## α-alumina, nearest-neighbor Hf_{Al}–V_{Al} pair, charge -3, spin 1/2, about C1 symmetry, nucleus: Al with 6 O at 1.81 to 2.03 Å, 3.57 Å from the atom with the most spin
DD-PBE0 on HSE06 geometries results
remark: the isotropic part lacks core polarization
isotropic ²⁷Al hyperfine coupling a: 23.9 MHz
axial ²⁷Al hyperfine coupling b (A∥ = a + 2b): 1.09 MHz